BaSrCaPbSe4 [P2/m] by mBJ (remark: doubtful) → electron effective mass m* 0.53 m_0
LiYPo2 [R-3m] by rev-vdW-DF2 → electron effective mass m* 0.38 m_0
NaAlSe2 [I-42d] by rev-vdW-DF2 → electron effective mass m* 0.22 m_0
ordered Zn0.75Hg0.25S [P6_3mc] by DFT-PBEsol → electron effective mass m* 0.13 m_0
CuAsF5 [C2/c] by r²SCAN+D4 (remark: not the ground state; doubtful) → electron effective mass m* 2.90 m_0
Li4HfTi3Rh4Pb4 [P-43m] by EV93 → electron effective mass m* 1.16 m_0
Cs2CuBrCl6 [I4/mmm] by DFT-PBEsol → electron effective mass m* 0.27 m_0
ordered Mg0.375Zn0.625O [Pm] by mBJ → electron effective mass m* 0.40 m_0
Bi2Sb2SeTe5 [P2/m] by r²SCAN+D3(BJ) → electron effective mass m* 0.11 m_0
HfZr2S3Se3 [R3] by HSE06+D3 → electron effective mass m* 0.58 m_0
ZrSn2S6 [P-31m] by r²SCAN+D3(BJ) → electron effective mass m* 0.54 m_0
RbK3Na2Li2Te4 [Fmm2] by DFT-r2SCAN → electron effective mass m* 0.26 m_0